Computed values

Within HSE, the (110) surface of Co3Pt5 (P4/mmm) (5.7 Å film) (remark: doubtful: the cells may be in different spin or electronic states, so their differences needn't come from the stated change) is found to have a net moment of 1.09 μB/atom.
intermetallic MnRhPtAl(110) (F4̄3m) (8.6 Å film) was studied in WC, where its net moment equals 1.07 μB/atom.
Within r²SCAN, intermetallic Fe₅Zn(010) (Cmmm) (5.9 Å film) is found to have a net moment of 2.27 μB/atom.
Within GGA-PBEsol, a (101) film of Fe8N (about 8 Å thick, with Al for the outermost Fe) is found to have a net moment of 1.69 μB/atom.
Within r²SCAN+rVV10, intermetallic Fe₂PtPdNi₂(110) (P4/mmm) (3.7 Å film) is found to have a net moment of 1.47 μB/atom.
Within PBEsol+SOC, intermetallic CoCuAl(100) (P2₁/m) (15.4 Å film) is found to have a net moment of 0.45 μB/atom.
Within r²SCAN, the (100) surface of VPd5 (Cmmm) (3.8 Å film) is found to have a net moment of 0.21 μB/atom.
Within r²SCAN, intermetallic Co₂NiCu (I4̄m2) is found to have a net moment of 1.09 μB/atom.
Within AM05, intermetallic Pd₂NiAu(112̄0) (R3̄m) (6.9 Å film) is found to have a net moment of 0.31 μB/atom.
intermetallic MnFeAl₂(100) (I4̄m2) (3.6 Å film) was studied in HSE, where its net moment equals 1.46 μB/atom.
Within N12, intermetallic Fe₄CoPd₂Cu (P4/mmm) is found to have a net moment of 1.55 μB/atom.
Within GGA-PBEsol, MoCoSi (F-43m) is found to have a net moment of 0.18 μB/atom.